First-principles data

Q: What does PET-MAD-S 1.6 (machine-learned potential) give for La2Y3ScTe6 [C2/m]?
A: The Voigt–Reuss–Hill shear modulus is 22.55 GPa, the Young's modulus (Voigt–Reuss–Hill average) is 60.11 GPa and the polycrystalline Poisson's ratio ν (Hill average) is 0.333.

Task: estimate the PET-MAD-S 1.6 (machine-learned potential) result for Fr4HgAsP [P21/m].
Answer: Voigt–Reuss–Hill shear modulus 6.32 GPa, Young's modulus (Voigt–Reuss–Hill average) 16.69 GPa, maximum zone-centre vibrational frequency of the computational cell 336.9 1/cm, enthalpy of mixing ΔH_mix from the R-3m end members Fr4HgP2 and Fr4HgAs2 -1.527 meV atom⁻¹, polycrystalline Poisson's ratio ν (Hill average) 0.320 and longitudinal wave velocity of the polycrystalline aggregate 1.982 km/s

Task: estimate the EAM (force field) result for Pt5Al [C2/m].
Answer: Voigt–Reuss–Hill shear modulus 60.42 GPa, Young's modulus (Voigt–Reuss–Hill average) 167.8 GPa, polycrystalline Poisson's ratio ν (Hill average) 0.389, longitudinal wave velocity of the polycrystalline aggregate 4.244 km/s, transverse elastic wave velocity in the polycrystal 1.811 km/s and Debye characteristic temperature from elastic data 246.8 K

Task: estimate the MACE-MPA-0 (machine-learned potential) result for Sr3CoRh2Ir3Ge6 [F222].
Answer: Voigt–Reuss–Hill shear modulus 46.16 GPa, Young's modulus (Voigt–Reuss–Hill average) 115.5 GPa, maximum zone-centre vibrational frequency of the computational cell 222.3 1/cm, enthalpy of mixing ΔH_mix from the I-4m2 end members SrRhIrGe2 and SrCoIrGe2 -3.248 meV atom⁻¹, polycrystalline Poisson's ratio ν (Hill average) 0.251 and longitudinal wave velocity of the polycrystalline aggregate 3.980 km/s

Q: What does GFN1-xTB (tight binding) give for Sn4Si4CGe7 [Cm]?
A: The Voigt–Reuss–Hill shear modulus is 27.19 GPa, the Young's modulus (Voigt–Reuss–Hill average) is 71.89 GPa, the polycrystalline Poisson's ratio ν (Hill average) is 0.322 and the HV (empirical estimate) is 4.105 GPa.

Task: estimate the PET-OMat-S (machine-learned potential) result for Ag2GaS3 [Cc].
Answer: Voigt–Reuss–Hill shear modulus 13.37 GPa, Young's modulus (Voigt–Reuss–Hill average) 37.24 GPa, polycrystalline Poisson's ratio ν (Hill average) 0.392, longitudinal wave velocity of the polycrystalline aggregate 4.013 km/s, transverse elastic wave velocity in the polycrystal 1.689 km/s and Debye characteristic temperature from elastic data 201.3 K

Task: estimate the SevenNet-0 (machine-learned potential) result for Fe5Ga2Si [I4/mmm].
Answer: Voigt–Reuss–Hill shear modulus 51.51 GPa, Young's modulus (Voigt–Reuss–Hill average) 139.9 GPa, elastic tensor component C11 264.4 GPa, elastic tensor component C12 100.7 GPa, elastic tensor component C13 148.8 GPa and elastic tensor component C33 169.7 GPa

Q: What does PET-OMAD-S (machine-learned potential) give for W4Os8GaSn3 [I4/mmm]?
A: The Voigt–Reuss–Hill shear modulus is 104.5 GPa, the Young's modulus (Voigt–Reuss–Hill average) is 277.3 GPa, the maximum zone-centre vibrational frequency of the computational cell is 241.0 1/cm, the polycrystalline Poisson's ratio ν (Hill average) is 0.326, the longitudinal wave velocity of the polycrystalline aggregate is 4.731 km/s and the transverse elastic wave velocity in the polycrystal is 2.402 km/s.